According to PBEsol, TaP (I41md) has a volume of 15.4 A^3/atom.
At the optB88-vdW level, Li2InGaSe4 (I-4) (4.5 GPa) shows a theoretical Eg (direct) of 1.921 eV.
According to optB88-vdW, ordered RbCl0.25Br0.75 (Pm-3m) has a volume of 39.1 A^3/atom.
According to optPBE-vdW, KLaO2 (P63/mmc) has a stiffness matrix element C33 of 100.3 GPa, a stiffness matrix element C44 of 18.34 GPa, a Poisson's ratio from the Hill-averaged bulk and shear moduli of 0.288, a polycrystalline longitudinal elastic wave velocity vl of 4.923 km/s, a vt (polycrystal) of 2.687 km/s and a θD from the mean sound velocity of 334.5 K.
At the MACE-MPA-0 (machine-learned potential) level, La2AuZnAg2 (Cm) shows a highest zone-center phonon frequency of the computed cell of 148.7 cm-1.
At the r2SCAN level, TiNiGe (P-62m) shows a volume of 13.7 A^3/atom.
At the PBEsol level, LaPdIn2 (Fm-3m) shows a ΔEf of -0.47 eV per atom.
According to PBEsol, ordered Mg0.25Zn1.75Si (P-43m) has a volume of 16.9 A^3/atom.
According to PBEsol, LiAl2TaO6 (Pnnm) has a B0 of 184 GPa.
At the LDA level, inverse perovskite Ti3InN (uniaxial strain ε = +1.5% along [001]) (remark: without LO-TO splitting) shows a maximum zone-center phonon frequency (no LO-TO splitting) of 638 cm-1.
At the HSE06 level, orthorhombic perovskite potassium metaniobate shows a theoretical Eg (direct) of 4.360 eV.
According to PBEsol+D3(BJ), CaMgZn2Al2 (P-3m1) has a ΔEf of -0.17 eV per atom.
At the r2SCAN+D3(BJ) level, Rb2TiBr2Cl4 (I4/mmm) shows a volume of 28.4 A^3/atom.
At the r2SCAN level, Ga7N2P4As (R3m) (remark: without LO-TO splitting) shows a maximum zone-center phonon frequency (no LO-TO splitting) of 611 cm-1.
At the PBEsol level, InAl3PAs3 (Pmm2) (2 GPa) (remark: without LO-TO splitting) shows a maximum zone-center phonon frequency (no LO-TO splitting) of 420 cm-1.
At the PBEsol level, LuGaAl2O6 (R3m) shows a stiffness matrix element C13 of 130.2 GPa, a stiffness matrix element C33 of 318.2 GPa, a stiffness matrix element C44 of 107.6 GPa, a Poisson's ratio from the Hill-averaged bulk and shear moduli of 0.321, a polycrystalline longitudinal elastic wave velocity vl of 7.017 km/s and a vt (polycrystal) of 3.603 km/s.
At the HSE06 level, YSc2AlN4 (R3m) shows a theoretical electronic band gap of 1.19 eV.
At the r2SCAN+SOC level, HfAu4Zn3 (P4/mmm) shows an electronic DOS in a window of about ±0.2 eV centered on the Fermi energy of 0.402 states/eV per atom.
At the OFR2 level, Zr2N2O (I4/mmm) shows a volume of 17.7 A^3/atom.
At the mTASK level, K3NaCl4 (Cmmm) shows a hole effective mass (harmonic mean over directions) of 2.478 m0.
At the M06-SX level, gallium mononitride (GaN) (under +1.5% shear between [0001] and [1-100]) shows a theoretical Eg (direct) of 3.551 eV. Measurements on unstrained GaN (hexagonal, P63mc) find a band gap of 3.45 eV.
According to PBEsol+SOC, Ni2Al (Fd-3m) has an electronic DOS in a window of about ±0.2 eV centered on the Fermi energy of 1.141 states/eV per atom.
According to SCAN, ditantalum boride (Ta2B) (R3m) has an electronic DOS in a window of about ±0.2 eV centered on the Fermi energy of 0.589 states/eV per atom.
At the PET-OMAD-S (machine-learned potential) level, AuGaSnS4 (I-4) (remark: without LO-TO splitting) shows a maximum zone-center phonon frequency (no LO-TO splitting) of 343 cm-1.
According to SevenNet-l3i5+D3(BJ) (machine-learned potential), Be4S3O (P-43m) has a volume of 11.8 A^3/atom.
At the HSE12s level, ordered Ge0.375Si0.625 (R3m) (uniaxial strain ε = -1.6% along [0001]) shows a wavenumber of the lowest-lying optical phonon at the Brillouin zone centre (negative if imaginary) of 65.33 cm-1.
According to rVV10, tin sesquiselenide (Sn2Se3) (R-3m) has a volume of 27.2 A^3/atom.
At the PET-MAD-S 1.6 (machine-learned potential) level, In5GaSb6 (P3m1) shows a ΔEf of -0.22 eV per atom.
According to rVV10, Pd5SnSe2 (I4/mmm) (+3% biaxial strain in the (001) plane, other dimensions held) has a theoretical electronic band gap of 0.00 eV.
At the r2SCAN+D3(BJ)-ATM level, Ba4N2HI (R-3m) shows a static dielectric constant κ of 52.2.
According to HSE06, Pb2Sn2TeSSe2 (Pm) has a theoretical electronic band gap of 0.29 eV.
According to r2SCAN, Pd5Ag3 (Cmmm) (uniaxial strain ∥ [010]: +1.6%, transverse dimensions constant) (remark: without LO-TO splitting) has a maximum zone-center phonon frequency (no LO-TO splitting) of 194 cm-1.